1. fluorite-type SnO2 (space group Fm-3m): HSE theoretical density 7.784 g/cm³, average nearest-neighbor distance ⟨d_NN⟩ 2.186 Å, unit-cell parameter a 5.048 Å, mean separation ⟨d⟩ between tin and its 8 closest neighbors 2.186 Å; vs experiment: SnO2 (cassiterite, P42/mnm): density 7 g/cm³ (synthetic)